Simulation summary

wurtzite AlN (space group P63mc), Ge on Al's site next to Hf on Al's site, charge +1, spin 1/2, about C1 symmetry, nucleus: Al with 4 N at 1.88 to 1.89 Å, 3.16 Å from the atom with the most spin by PBEsol on HSE06 geometries (remark: this charge is never the stable one; the isotropic part lacks core polarization) → ²⁷Al isotropic hyperfine coupling constant 32.7 MHz, ²⁷Al dipolar hyperfine coupling b (A∥ = a_iso + 2b) 1.90 MHz
alpha-Al₂O₃ (space group R3̄c, No. 167), Be replacing Al, charge +2, spin 3/2, about C3 symmetry, nucleus: Al with 6 O at 1.83 to 2.00 Å, 1.9 Å from the atom with the most spin, mean of 3 alike by r²SCAN on HSE06 geometries (remark: the isotropic part lacks core polarization) → ²⁷Al isotropic hyperfine coupling constant -7.57 MHz, ²⁷Al dipolar hyperfine coupling b (A∥ = a_iso + 2b) 0.39 MHz